Computed values

Q: What does HSEsol give for trigonal ordered Mg₀.₂₅Cd₀.₅Zn₀.₂₅O in P3m1, trigonal (under biaxial strain of -4.5% in the (0001) plane, other dimensions fixed)?
A: The calculated Eg (direct) is 1.213 eV.

Q: What does PBEsol give for cubic Sr₂ZrSnO₆ in Fm3̄m, cubic?
A: The calculated Eg (direct) is 4.130 eV.

Q: What does HSE06 give for trigonal Zn₃SeTe₂ in P3m1, trigonal?
A: The calculated Eg (direct) is 1.496 eV.

Task: estimate the PBE+D3(BJ) result for a sheet of AsSbSTe₂ (biaxial in-plane strain ε = -1.5%).
Answer: calculated Eg (direct) 1.003 eV

Task: estimate the r2SCAN result for tetragonal In₃P₂As in I4̄m2, tetragonal (-0.8% (100) biaxial strain).
Answer: calculated Eg (direct) 0.703 eV

Q: What does GFN1-xTB (tight binding) give for rhombohedral GeSi₁₃ in R3m, rhombohedral (under biaxial strain of +3.6% in the (0001) plane, other dimensions fixed)?
A: The calculated Eg (direct) is 1.028 eV.

Q: What does GFN1-xTB (tight binding) give for monoclinic GeSi₂ in Cm, monoclinic?
A: The calculated Eg (direct) is 0.416 eV.

Task: estimate the PBEsol result for tetragonal Ca₂TiPbO₆ in P4/mmm, tetragonal.
Answer: calculated Eg (direct) 1.623 eV

In the lab, La2O3 (C-form, Ia-3) shows an optical gap of 5.6 eV (film, onset of strong absorption, UV absorption edge).
Q: What does r2SCAN+D3(BJ) give for cubic lanthanum oxide in Ia3̄, cubic?
A: The calculated Eg (direct) is 4.059 eV.

Task: estimate the MS2 result for a sheet of molybdenum ditelluride (MoTe₂).
Answer: calculated Eg (direct) 1.216 eV

Task: estimate the PBE0@PBE result for colquiriite-type LiCaGaF₆.
Answer: calculated Eg (direct) 9.506 eV

Q: What does r2SCAN+D4 give for Cs6OBr4 in R-3c (on the lattice of Cs6OCl4)?
A: The calculated Eg (direct) is 2.322 eV.